Q: What does LDA give for CuGaC₄PN₃ (R3m)?
A: The ΔHf is 0.57 eV atom⁻¹.

Task: estimate the r²SCAN result for AlZrTa (Cmme).
Answer: ΔHf -0.03 eV atom⁻¹